PET-OMat-S (machine-learned potential) gives SbSeBr (space group P3m1, no. 156) (P3m1-type order, 38% pairs of dissimilar atoms) (remark: doubtful: it includes the strain energy of another functional's geometry) a formation energy of -0.5 eV/atom.

RPA@r²SCAN gives HfBr2I2 (space group Cmmm, no. 65) a formation energy of -1.4 eV/atom.

vdW-DF-cx predicts that ordered As2Se0.25S1.25Te1.5 (space group Pm, no. 6) (remark: doubtful: it includes the strain energy of another functional's geometry) has a formation energy of -0.1 eV/atom.

r²SCAN+rVV10 predicts that BiGe6As (space group R3m) (remark: doubtful: it includes the strain energy of another functional's geometry) has a formation energy of 0.4 eV/atom.

LDA predicts that Cs2WF5 (space group P4/mmm, no. 123) (remark: doubtful: it includes the strain energy of another functional's geometry) has a formation energy of -2.7 eV/atom.

PET-MAD-S 1.6 (machine-learned potential) predicts that ordered Mg2SnS0.5Te2.5 (space group P3m1, no. 156) has a formation energy of -0.8 eV/atom.

PET-OMat-S (machine-learned potential) predicts that ScCoCuSn (space group F-43m) has a formation energy of -0.3 eV/atom.

r²SCAN predicts that CoPt12Ni3 (space group P4/mmm) (remark: doubtful: it includes the strain energy of another functional's geometry) has a formation energy of -0.1 eV/atom.

PET-OMat-S (machine-learned potential) predicts that PtIn4 (space group Im-3m, no. 229) has a formation energy of -0.1 eV/atom.

mBEEF gives K2CeF6 (space group P-62m) (remark: doubtful: it includes the strain energy of another functional's geometry) a formation energy of -3.6 eV/atom.

r²SCAN gives Au2CdSnS4 (space group Pmn21) a formation energy of -0.3 eV/atom.

LDA predicts that TaTi5 (space group P6/mmm, no. 191) (remark: doubtful: it includes the strain energy of another functional's geometry) has a formation energy of 0.1 eV/atom.